DFT results

Task: estimate the DFT-PBEsol result for Cd<sub>2</sub>HfSnO<sub>6</sub> (R3) ((0001) plane strained biaxially by -3%).
Answer: static relative permittivity 17.7